First-principles data

Calculations on KYPt4 (R-3m) with r²SCAN, for its lowest face yield a specific surface energy of 0.67 J m-2 and a WF of 2.22 eV.
With r²SCAN, for its lowest face, we obtain for Th₄TiN₅ (Immm) a specific surface energy of 1.22 J m-2 and a WF of 2.62 eV.
With r²SCAN, for its lowest face, we obtain for Na₂TiTaAl₄ (P4/mmm) a specific surface energy of 0.46 J m-2 and a WF of 2.14 eV.
Calculations on BaTa18Mo16As4 (P4/mmm) with r²SCAN+rVV10, for its lowest face yield a specific surface energy of 0.87 J m-2 and a WF of 3.60 eV.
With r²SCAN, for its lowest face, we obtain for SnGe₆As (P3̄m1) a specific surface energy of 0.12 J m-2 and an ionisation potential (IP) of the facet of 4.88 eV.
Calculations on Ti4GaC3Sb (R3m) with r²SCAN, for its lowest face yield a specific surface energy of 0.49 J m-2 and a WF of 4.55 eV.
With PBEsol, for its lowest face, we obtain for Hf₈Cd₂Al₂N₅ (P3m1) a specific surface energy of 0.85 J m-2 and a WF of 4.44 eV.
With r²SCAN+rVV10, for its lowest face, we obtain for HgZn3Si21P3 (P-31m) a specific surface energy of 0.22 J m-2.